First-principles data

tetragonal (P42/nmc) ZrO2 with La on 3.12% of the cation sites and Ta on 3.12% of the cation sites (stress-free, one quasi-random Zr30LaTaO64 cell) was studied in r2SCAN+rVV10, where its La effective coordination number equals 7.8, its average bond length of La equals 2.397 Å, its Zr effective coordination number equals 6.6, its average bond length of Zr equals 2.153 Å, its Ta effective coordination number equals 4.4 and its average bond length of Ta equals 1.934 Å. HfO2 in the polar orthorhombic Pca2_1 structure with La replacing 3.12% and Al replacing 3.12% of the cations, charge-balanced by vacancies on 1.56% of the O sites (σ = 0, single SQS configuration, Hf30LaAlO63) was studied in r2SCAN+rVV10, where its La effective coordination number equals 6.3, its average bond length of La equals 2.411 Å, its Hf effective coordination number equals 6.7, its average bond length of Hf equals 2.128 Å, its Al effective coordination number equals 4.7 and its average bond length of Al equals 1.905 Å.